Calculated properties

mBJ run on ordered Mg₀.₅Cd₀.₅Se (P3m1, trigonal), lattice fixed to that of MgZnSe₂ finished: effective mass of electrons = 0.22 m_0
DFT (PBEsol) run on ordered NaBr₀.₇₅Cl₀.₂₅ (Pm-3m, cubic) finished: effective mass of electrons = 0.33 m_0
PBEsol+D3(BJ) run on rhombohedral sodium azide, 5 GPa finished: effective mass of electrons = 1.35 m_0
r²SCAN+D3(BJ) run on Mg1 S3 Zn2 (P3m1, trigonal) finished: effective mass of electrons = 0.22 m_0
DFT-LDA run on Al2 N3 Sc1 (I-4m2, tetragonal) finished: effective mass of electrons = 0.46 m_0
GLLB-SC run on wurtzite beryllium sulfide finished: effective mass of electrons = 0.43 m_0
DFT (PBE) run on C2 Ca1 Cd1 O6 (R-3, rhombohedral), lattice fixed to that of CaMgC₂O₆ finished: effective mass of electrons = 1.08 m_0
DFT (PBEsol) run on ordered NaBr₀.₅Cl₀.₅ (P4/mmm, tetragonal) finished: effective mass of electrons = 0.34 m_0